First-principles data

At the MACE-MPA-0 (machine-learned potential) level, Sn3Bi2Se3Te3 in C2/m (remark: without LO-TO splitting) shows a highest zone-center phonon of 123 cm-1.